First-principles data

r²SCAN+rVV10 with HSE06 band edges gives HoHg(110)/cubic ZnS(110) (remark: this method failed a lab check: a barrier's change between two metals on one substrate; 4f levels left out) an electron barrier of 0.95 eV and a hole barrier of 2.45 eV. r²SCAN+rVV10 with HSE06 band edges predicts that ScNi2(100)/Ba2ZrO4(001) (remark: this method failed a lab check: a barrier's change between two metals on one substrate) has an electron barrier of 0.40 eV and a hole barrier of 4.21 eV.